{"compound": "YbAl2Ge2", "space_group": "P-3m1", "system": "(0001) surface, 20.2 Å film", "method": "r²SCAN", "surface energy γ [J/m^2]": 0.91}
{"compound": "majindeite (Mg₂Mo₃O₈)", "system": "Zn incorporated on the Mo sublattice (Zn_Mo), 1 in 6", "method": "HISS", "remark": "doubtful: a label or description may not fit the structure that was computed", "calculated largest energy gap near the Fermi level [eV]": 2.221, "calculated E_gap (HOMO-LUMO) [eV]": 2.221}
{"compound": "Hf₂TiSe₄Te₂", "space_group": "C2/m, No. 12", "system": "two-dimensional crystal, 2 layers", "method": "HSE06+D3(BJ)", "D(E) averaged from about 0.2 eV below to about 0.2 eV above E_F [states/eV per atom]": 0.139}
{"compound": "LaCu₂", "space_group": "I4₁/amd, No. 141", "method": "r²SCAN", "lattice parameter a [Å]": 4.035, "c-axis lattice parameter [Å]": 15.38, "density [g/cm^3]": 7.056, "mean NN distance [Å]": 2.653, "shortest interatomic contact [Å]": 2.422}